First-principles data

Within HSE12, Pt7Ni5 (Pmm2) (-1% biaxial strain in the (010) plane) is found to have a density of states within about 0.4 eV of the Fermi energy of 0.300 states/eV per atom, a spin polarisation of the electronic states near the Fermi level of -7.65 % and a maximum spin magnetic moment on a single atom of 1.421 μB.
Within r2SCAN+rVV10, NiPd$_{4}$In intermetallic (#65) is found to have an E$_{form}$ of -0.27 eV per atom.
Within r2SCAN, WCo$_{7}$ intermetallic (#225) is found to have a second-order elastic constant C$_{44}$ of 157.2 GPa, a maximum spin magnetic moment on a single atom of 2.128 μB, a m$_{L}$ (most magnetic element) of 0.062 μB, a ν (Hill average) of 0.331, a speed of sound (longitudinal, polycrystalline) of 5.684 km s⁻¹ and an isotropic aggregate V$_{S}$ of 2.858 km s⁻¹.
CaCo$_{2}$Sn$_{2}$ intermetallic (#139) was studied in HISS+SOC, where its calculated band gap equals 0.00 eV.
PbHg$_{3}$SSe$_{3}$ (#156) (-1.5% (0001) biaxial strain) was studied in r2SCAN, where its mean atomic volume equals 30.4 Å³ per atom.
Within WC, zinc iron sulfide (ZnFe$_{3}$S$_{4}$) (#215) (remark: not the ground state; doubtful; without LO-TO splitting) is found to have an ω$_{max}$(Γ) of 368 1/cm.
Within PET-MAD-S 1.6 (machine-learned potential), Hf$_{5}$C$_{4}$O (#166) (-2% [11$\bar{2}$0] uniaxial strain) is found to have an energy relative to the unstrained structure of 5.753 meV/atom and a uniaxial normal stress (compression negative) of -7.380 GPa.
Li$_{2}$CdGeSe$_{3}$Te (#8) was studied in LDA (remark: doubtful: it includes the strain energy of another functional's geometry), where its E$_{form}$ equals -0.65 eV per atom.
Pd$_{2}$AsTe$_{3}$ (#164) was studied in HSE06, where its calculated band gap equals 0.00 eV.
Within PBEsol, NbWAu$_{8}$ intermetallic (#83) is found to have a R(589 nm) of 51.40 % and an extinction coefficient at 589 nm of 2.870.
silver zinc telluride (AgZnTe$_{2}$) (#8) was studied in PBEsol, where its ρ$_{calc}$ equals 6.181 g/cc and its average distance from each atom to its closest neighbor equals 2.634 Å.
Within LDA, lithium platinum hydride (Li$_{2}$PtH$_{6}$) (#225) (-2% [110] uniaxial strain) is found to have a calculated band gap of 2.17 eV.